Simulation summary

## monoclinic hafnium dioxide, Zr_Hf–Ca_Hf pair, charge -1, spin 1/2, about C1 symmetry, nucleus: Hf with 7 O at 1.97 to 2.27 Å, 2.12 Å from the atom with the most spin
HSE06 results
remark: this charge is never the stable one
net spin on the atom (in its Voronoi cell): -0.012 electrons
net s spin on the atom (in its PAW sphere): -0.001 electrons
net d spin on the atom (in its PAW sphere): -0.012 electrons

## 4H-silicon carbide (P6₃mc), Cd_Si, 4H polytype, charge 0, spin 1, on the hexagonal site of Si, about Cs symmetry, nucleus: C with 4 Si at 1.88 to 1.89 Å, 2.89 Å from the atom with the most spin, mean of 2 alike
r²SCAN on HSE06 geometries results
net spin on the atom (in its Voronoi cell): 0.074 electrons